First-principles data

LaPd5Al2 (space group I4/mmm) was studied in PET-MAD-S 1.6 (machine-learned potential), where its bulk modulus B equals 116 GPa.
La2Pd2Cu (space group Immm) was studied in r2SCAN meta-GGA, where its bulk modulus B equals 83 GPa.